Fr$_2$SbCl$_5$ [I4mm]; r2SCAN+rVV10; electron band mass 1.20 m₀
C$_{17}$H$_{11}$Cl$_2$N$_3$Zn [P$\bar{1}$]; r2SCAN+rVV10; electron band mass 2.20 m₀
MoNb$_4$Ba$_7$O$_{20}$ [P3m1]; r2SCAN meta-GGA; electron band mass 25.00 m₀
NbZnMg$_{30}$O$_{32}$ [P4/mmm]; r2SCAN meta-GGA; electron band mass 0.37 m₀
TiHfCrO$_6$ [P4$_2$nm]; r2SCAN+U; electron band mass 4.60 m₀
CdNaRbCl$_4$ [P2$_1$/m]; r2SCAN+rVV10; electron band mass 0.51 m₀
MnTiB$_2$O$_6$ [R$\bar{3}$]; r2SCAN+U; electron band mass 14.00 m₀
C8H8Cl2CuN4O8 [C2/c]; r2SCAN+rVV10; electron band mass 45.00 m₀